SrCaPt3Cu (R3m) by r²SCAN+SOC (remark: doubtful: it includes the strain energy of another functional's geometry) -> excess enthalpy over a mechanical mixture of R-3m Ca2Pt3Cu and R-3m Sr2Pt3Cu 9.933 meV/atom